Computed values

formula, symmetry, system, functional, remark, result
BaCdPF, P4/nmm, "+4.5% biaxial strain in the (001) plane, other dimensions held", LDA, -, E_strained − E_unstrained 34.94 meV atom⁻¹; average of the two in-plane principal stresses (tension taken as positive) 5.570 GPa
potassium tetrachloropalladate (K2PdCl4), No. 123, (001) plane strained biaxially by +1.5%, LDA, -, E_strained − E_unstrained 0.558 meV atom⁻¹; average of the two in-plane principal stresses (tension taken as positive) 0.562 GPa
Co3PtNi3, R3m, -1% uniaxial strain along [0001], EAM (force field), -, E_strained − E_unstrained 0.848 meV atom⁻¹; longitudinal stress in uniaxial tension (+) or compression (−) -2.364 GPa
ordered Sn0.25Ge0.625Si0.125, No. 156, "(0001) plane strained biaxially by -2.4%, remaining dimensions unchanged", PBEsol, doubtful, E_strained − E_unstrained 15.62 meV atom⁻¹
AlGa5P3As3, No. 25, uniaxial strain ∥ [001]: -1%, PET-OMat-S (machine-learned potential), -, E_strained − E_unstrained 0.535 meV atom⁻¹; longitudinal stress in uniaxial tension (+) or compression (−) -0.770 GPa
SnPb2S2Se, No. 44, uniaxial strain ∥ [100]: -1%, PBEsol, -, E_strained − E_unstrained 0.550 meV atom⁻¹; longitudinal stress in uniaxial tension (+) or compression (−) -0.621 GPa
PbSnGe2, No. 115, uniaxial strain ∥ [001]: -1%, PBE, doubtful: it includes the strain energy of another functional's geometry, E_strained − E_unstrained 2.074 meV atom⁻¹
tungsten disulphide (WS2), -, "ultrathin sheet, +1% uniaxial strain along the shortest lattice vector", Stillinger-Weber (force field), -, "E_strained − E_unstrained 1.069 meV atom⁻¹; in-plane uniaxial stress (+ tensile, − compressive) 1.203 N/m"
gold (Au), -, uniaxial strain ∥ [001]: +1.6%, PET-OMat-S (machine-learned potential), -, E_strained − E_unstrained 0.137 meV atom⁻¹; longitudinal stress in uniaxial tension (+) or compression (−) 0.214 GPa
wurtzite cadmium sulphide, No. 186, (0001) plane strained biaxially by -0.8%, LDA, -, E_strained − E_unstrained 0.974 meV atom⁻¹; average of the two in-plane principal stresses (tension taken as positive) -0.801 GPa
Sn8CuAu, No. 21, uniaxial strain ∥ [010]: -0.5%, SevenNet-0 (machine-learned potential), -, E_strained − E_unstrained 0.051 meV atom⁻¹; longitudinal stress in uniaxial tension (+) or compression (−) -0.118 GPa
silicon dioxide (SiO2), No. 20, (100) plane strained biaxially by -1.5%, non-SCC DFTB (tight binding), -, E_strained − E_unstrained 1.887 meV atom⁻¹; average of the two in-plane principal stresses (tension taken as positive) -1.484 GPa
MoB, I41/amd, +1% biaxial strain in the (100) plane, PET-OMAD-S (machine-learned potential), -, E_strained − E_unstrained 3.233 meV atom⁻¹; average of the two in-plane principal stresses (tension taken as positive) 5.054 GPa
Cu2CdSnTe4, I-42m, "+2.4% biaxial strain in the (001) plane, other dimensions held", PET-OMAD-S (machine-learned potential), -, E_strained − E_unstrained 10.22 meV atom⁻¹; average of the two in-plane principal stresses (tension taken as positive) 2.201 GPa
FePt2Ni, Cmmm, -1% biaxial strain in the (001) plane, EAM (force field), -, E_strained − E_unstrained 2.115 meV atom⁻¹; average of the two in-plane principal stresses (tension taken as positive) -2.639 GPa
SnPdNiAu, No. 156, "(11-20) plane strained biaxially by -3%, remaining dimensions unchanged", PBEsol, doubtful, E_strained − E_unstrained 30.12 meV atom⁻¹